crystal  system  theory  remark  result
gas-phase dissociative ionization e⁻ + MoCl3(NMe2) → MoCl3⁺ + NMe2 + 2 e⁻  -  r2SCAN-D4//ωB97X-D3(BJ)  not checked against measurements  thermochemical threshold E_th(0 K) 11.63 eV
lone Ag atom on a substrate-free pristine 1T-PtS₂ single layer  -  RPBE on r2SCAN+rVV10 geometries  not checked against measurements; the highest hop lies on one face, not in the crossing  energy barrier for passing through the monolayer from the landing site 2.87 eV
dissociation of adsorbed SiH₂Br₂ into SiHBr₂* and H* on Si-terminated t-MoSi₂(112) (tetragonal)  -  r2SCAN+rVV10//rev-vdW-DF2  the same calculation in rev-vdW-DF2 missed its lab check  activation barrier relative to the adsorbed reactant 0.41 eV; TS energy vs. gas-phase reactant -0.07 eV
gaseous RuCl(CO)  name: carbonylchlororuthenium  binary-encounter-Bethe (BEB) theory on Hartree-Fock orbitals with an ωB97M-V threshold  not checked against measurements; Hartree-Fock's electronic state may differ from DFT's; a ground state's spin is unsure  total electron-impact ionization cross section Q_ion(70 eV) 10.8 Å²; total electron-impact ionization cross section Q_ion(100 eV) 10.7 Å²; total electron-impact ionization cross section Q_ion(200 eV) 8.71 Å²; total electron-impact ionization cross section Q_ion(500 eV) 5.26 Å²; total electron-impact ionization cross section Q_ion(1000 eV) 3.22 Å²
gas-phase electron-impact dissociative ionization e + SiFCl₂I → SiFCl₂⁺ + I + 2e  -  B2GP-PLYP-D3(BJ)//ωB97X-D3(BJ)  not checked against measurements  thermochemical threshold E_th(0 K) 11.30 eV
gaseous 1,4-C6H4F2  name: 1,4-difluorobenzene  PBE0-D3(BJ)//ωB97X-D3(BJ)  -  vertical ionization potential 9.20 eV; adiabatic IE 8.89 eV
gas-phase dissociative ionization e⁻ + InMe2(GeH3) → InMe2 + GeH3⁺ + 2 e⁻  -  r2SCAN-D4//ωB97X-D3(BJ)  not checked against measurements  thermochemical threshold E_th(0 K) 10.62 eV
amorphous Al₂O₃ (7.2 F nm⁻²)  reaction Al* + 3 F* + CO(g) → Al vacancy + AlF3(CO)(g) at a top Al atom (originally bonded to 2 O and 2 F), in-plane supercell area: 1.11 nm2  rev-vdW-DF2//r2SCAN+rVV10  not checked against measurements; one patch of a glass that a learned potential made; the surface is metastable, as it has a lower form  overall reaction energy, normalised to the number of atoms removed 2.12 eV